Computed values

## polar tetragonal (P4mm) PbTiO3(001) slab between the (001) faces of two short-circuited gold electrodes, 17 cation layers with TiO2 termination, fcc Au coherently strained to the film in-plane, ideal abrupt interfaces, single domain, interface at the tail of P
r2SCAN+rVV10 results
remark: not checked against measurements; the electrode is strained by up to 5.7%
N_contacts/A for O(film)–Au(electrode): 13.3 per nm²
minimum O(film)–Au(electrode) interatomic distance d_min: 2.27 Å
average O(film)–Au(electrode) contact distance: 2.27 Å
N_contacts/A for Ti(film)–Au(electrode): 26.6 per nm²
minimum Ti(film)–Au(electrode) interatomic distance d_min: 3.21 Å
average Ti(film)–Au(electrode) contact distance: 3.21 Å